Zn₂Rb₂OSe₂ (C2/m), +2% uniaxial strain along [100] by LDA => V/N 22.7 Å3/atom
ZrScInAl (I4/mmm) by vdW-DF3-opt2 => V/N 20.3 Å3/atom
TlPd₂Pt (C2/m) by SOGGA => V/N 16.0 Å3/atom
ordered Zr₂Sn₀.₅Ge₀.₅ (Imma) by HSE12s => V/N 21.5 Å3/atom
BiLiOSe (P4/nmm) by r2SCAN+D3(BJ) => V/N 17.4 Å3/atom
Pd₂CaAsP₃ (Imm2), +1.2% biaxial strain in the (001) plane by BEEF-vdW => V/N 21.0 Å3/atom
PbGe₂Te₃ (Cm) by PET-OMat-S (machine-learned potential) => V/N 31.4 Å3/atom
Zn₂NiRh (P4/mmm) by SOGGA => V/N 12.3 Å3/atom